When a neutral Si vacancy (site 2 of 3) in HfSiC2 [P3m1] (36-atom cell, from the pure elements) is calculated with r2SCAN (remark: doubtful: it includes the strain energy of another functional's geometry), the defect formation energy is 6.25 eV.

We ran r2SCAN+D3(BJ) on a neutral mercury self-interstitial in montroydite (HgO) [Pnma] (in the mercury-rich limit, using a cell of 32 atoms) and found that its defect formation energy is 2.60 eV.

When the neutral oxygen vacancy (site 3 of 3) in Cd<sub>5</sub>ZnO<sub>6</sub> [P-3m1] (36-atom cell, chemical potentials of the pure elements) is calculated with PBE+D3(BJ) (remark: doubtful: it includes the strain energy of another functional's geometry), the defect formation energy is 3.04 eV.

We ran PBE on the neutral titanium vacancy in FeB-type TiSi [Pnma] (in the titanium-rich limit, using a cell of 32 atoms) (remark: doubtful: it includes the strain energy of another functional's geometry) and found that its defect formation energy is 3.21 eV.

We ran TPSS on a neutral Li interstitial in SnSi3Ge4 [P1] (32-atom cell, from the pure elements) (remark: doubtful: it includes the strain energy of another functional's geometry) and found that its defect formation energy is 0.06 eV.

When a neutral Se vacancy (site 1 of 4) in WMoS2Se2 [P3m1] (36-atom cell, from the pure elements) is calculated with r2SCAN+rVV10, the defect formation energy is 2.92 eV.

We ran r2SCAN on the neutral hydrogen interstitial in TaGe<sub>2</sub> [P3<sub>2</sub>12] (in the germanium-rich limit, using a cell of 27 atoms) (remark: doubtful: it includes the strain energy of another functional's geometry) and found that its defect formation energy is 1.06 eV.

When the neutral sulfur vacancy in Cd<sub>3</sub>ZnS<sub>4</sub> [P-42m] (-0.5% biaxial (001) strain, 32-atom supercell, elemental reference states) is calculated with r2SCAN, the defect formation energy is 2.78 eV.

We ran r2SCAN on a neutral Cu interstitial in AgFeMo2O8 [P2] (24-atom cell, from the pure elements) (remark: not the ground state; doubtful: it includes the strain energy of another functional's geometry) and found that its defect formation energy is 0.94 eV.

We ran PBEsol+D3 on the neutral chlorine vacancy (site 3 of 4) in Cs<sub>2</sub>SbCl<sub>6</sub> [I4<sub>1</sub>/amd] (36-atom cell, chemical potentials of the pure elements) (remark: doubtful: it includes the strain energy of another functional's geometry) and found that its defect formation energy is 1.45 eV.

When a neutral Mg vacancy (site 6 of 6) in Mg2SSe [Cm] (36-atom cell, from the pure elements) is calculated with PET-OMat-S (machine-learned potential), the defect formation energy is 4.96 eV.

When the neutral gallium vacancy (next to 2 N) in Ga<sub>3</sub>AlN<sub>2</sub>P<sub>2</sub> [Cm] (32-atom cell, chemical potentials of the pure elements) is calculated with PBEsol, the defect formation energy is 3.29 eV.

We ran PBEsol on a neutral C interstitial in Ta [Im-3m] (32-atom cell, from the pure elements) and found that its defect formation energy is -0.93 eV.

When neutral antisite titanium on the hafnium sublattice in Hf<sub>2</sub>Ti<sub>2</sub>CN<sub>3</sub> [R-3m] (32-atom cell, chemical potentials of the pure elements) is calculated with PBEsol, the defect formation energy is 0.14 eV.

We ran PET-OMat-S (machine-learned potential) on neutral antisite aluminum on the ruthenium sublattice in RuNiAgAl<sub>2</sub> [I4mm] (25-atom cell, chemical potentials of the pure elements) and found that its defect formation energy is -0.12 eV.

When neutral antisite silicon on the magnesium sublattice (site 1 of 2) in Mg<sub>4</sub>GeSiO<sub>8</sub> [P3m1] (28-atom cell, chemical potentials of the pure elements) is calculated with LDA (remark: doubtful: it includes the strain energy of another functional's geometry), the defect formation energy is 4.93 eV.

We ran PBEsol on the neutral aluminum vacancy (11-fold site) in Pd<sub>2</sub>Al<sub>3</sub> [C2/m] (30-atom supercell at -1.5% equibiaxial strain parallel to (11-20), Al-rich growth conditions) (remark: doubtful) and found that its defect formation energy is 2.51 eV.

We ran vdW-DF2 on the neutral oxygen vacancy (next to 2 Ru and 1 W) in WRuO<sub>4</sub> [P-42<sub>1</sub>m] (24-atom cell, chemical potentials of the pure elements) (remark: doubtful: it includes the strain energy of another functional's geometry) and found that its defect formation energy is 3.32 eV.

We ran r2SCAN+SOC on a neutral As vacancy (site 1 of 3) in Al5GaNP2As3 [Cm] (36-atom cell, from the pure elements) (remark: doubtful: it includes the strain energy of another functional's geometry) and found that its defect formation energy is 3.01 eV.

We ran PBE on a neutral platinum self-interstitial in CaF2-type PtGa<sub>2</sub> (in the platinum-rich limit, using a cell of 24 atoms) (remark: doubtful) and found that its defect formation energy is -0.35 eV.

We ran PBE+D3(BJ) on a neutral Br vacancy in Ag4Br3Cl [Pm-3m] (32-atom cell, from the pure elements) and found that its defect formation energy is 1.93 eV.

When the neutral zinc vacancy in Na<sub>2</sub>ZnS<sub>2</sub> [Ibam] (30-atom cell, chemical potentials of the pure elements) is calculated with r2SCAN (remark: doubtful: it includes the strain energy of another functional's geometry), the defect formation energy is 4.05 eV.

When neutral antisite gallium on the aluminum sublattice in Ga<sub>3</sub>AlO<sub>6</sub> [R3] (40-atom cell, chemical potentials of the pure elements) is calculated with PBEsol, the defect formation energy is 2.95 eV.

We ran PBEsol on a neutral Cu-on-Al antisite (site 2 of 4) in CuAl7 [C2/m] (32-atom cell, Cu-rich) and found that its defect formation energy is -0.14 eV.